Computed values

[LAK on r2SCAN geometries] amorphous InGaZnO₄ generated with a cooling rate of 3 K/ps, O atom (bonded to 1 Ga and 2 Zn; 2.77 Å from the defect) at an O vacancy holding two H (charge 0; as two H on metals; the missing O was bonded to 3 In and 1 Zn; nearest metals Zn at 1.9 Å, In at 2.2 Å, In at 2.2 Å, In at 2.3 Å and Ga at 3.1 Å) (remark: such values missed their lab check; a learned potential made the glass): nuclear quadrupole coupling constant C_Q of ¹⁷O = 4.45 MHz